Computed values

Se1 Te5 Zn6 (Cm), neutral tellurium monovacancy (site 5 of 5), 36-atom cell, chemical potentials of the pure elements; HSE (remark: doubtful: it includes the strain energy of another functional's geometry); formation energy 3.23 eV